First-principles data

Compound	Space group	System	experiment	Functional	Remark	Result
HgSiCSe	No. 160	nanosheet, 2L	-	PBE+D3(BJ)	-	average DOS within approximately ±0.2 eV of the Fermi level 0.350 states/eV per atom
GePbCSn	No. 160	Ge-site Ga (Ga_Ge), doped with 25% gallium	-	LDA	-	average DOS within approximately ±0.4 eV of the Fermi level 0.244 states/eV per atom
Hf2TiN3(001) slab	No. 71	film 14.0 angstroms in thickness	-	PBEsol	-	specific surface energy 3.2 J/m²
thortveitite-type In2Ge2O7(110) slab	No. 12	film 10.6 angstroms in thickness	bulk In2Ge2O7 (C2/m): band gap 4.43 eV	HSE06@PBE	-	theoretical band gap 3.2 eV
YScInN3	No. 44	-	-	PBEsol	-	atomic volume 13 A^3/atom
CsRbNi2Cl6	No. 187	-	-	HSE06	-	magnetization M 0.4 μB/atom
α-GeS	-	nanosheet, number of layers: 1	-	rev-vdW-DF2	-	cleavage energy 0.5 J/m²
ordered Cs0.5K0.5Br	No. 166	-	-	SCAN	doubtful: it includes the strain energy of another functional's geometry	formation energy -2.1 eV per atom
BaSrCd4P4	No. 12	neutral vacant Cd site (Va_Cd) (site 1 of 2), 30 atoms/cell	-	r2SCAN	-	mean radial displacement of the defect's first coordination shell (positive outward) 0.084 Å; largest displacement magnitude among host-lattice atoms 0.249 Å
alpha-Sr2VO4	I4/mmm	(001) surface, 18.8 Å film	-	PBEsol	-	average DOS within approximately ±0.2 eV of the Fermi level 0.349 states/eV per atom; spin polarization near EF 83.43 %; maximum local spin moment 0.573 μB
CdZnMo2O8	No. 3	-	-	PET-MAD-S 1.6 (machine-learned potential)	-	atomic volume 12 A^3/atom
diamond cubic Si	Fd-3m	(110) surface, 9.6 Å film, hydrogen-capped	bulk Si (crystalline, Fd-3m): band gap 1.1 eV	vdW-DF-cx	-	theoretical band gap 1.1 eV